Simulation summary

At the r2SCAN on r2SCAN+rVV10 geometries level, an N atom (bonded to 2 C and Zr, and to Hf of the surface) of intact adsorbed ZrCp(NMe2)3 on fluorinated (-111) surface of monoclinic HfO2 with 18.3 F atoms per nm² (coverage 0.76 per nm²) (remark: the surface is metastable, as it has a lower form; partly dissociated, with a bond stretched by over 18%; a bond of the surface opens) shows a Bader charge of N (ground state) of -1.30 e, a Bader charge of N (with the core hole, counting its charge) of -1.21 e and an adsorbate's gain of Bader electrons with the core hole (which overstates the charge transfer) of 0.25. According to r2SCAN meta-GGA, a substitutional F impurity at the O site paired with a Ga monovacancy (F_O–V_Ga) in monoclinic Ga2O3 (on the Ga site with 4 O neighbours at a mean 1.84 Å and the O site with 3 Ga neighbours at a mean 1.91 Å, net spin 1 μB at charge -1 and 0 μB at charge -2, in a metastable form at charge -2) (remark: the host also self-traps holes; such barriers missed their lab check, and real ones can be far lower) has a Marcus capture barrier (hole capture at charge -2) of 0.03 eV.